DFT results

Formula & Space group & System & Method & Calculated VBM–CBM gap [eV] \\
\hline
Pt$_2$TiSe$_6$ & P$\bar{3}$m1 & at 4 GPa & HISS & 0.00 \\
AuLuO$_2$ & P6$_3$/mmc & - & r²SCAN & 2.75 \\